perovskite MnSnO3 (Pnma): calculated and measured properties

Bulk modulus. Calculations give 182 GPa with r2SCAN+U. In the lab it is 196 GPa (perovskite structure, powder, isothermal, zero-pressure value from 7-20 GPa data, derivative assumed 4, static compression).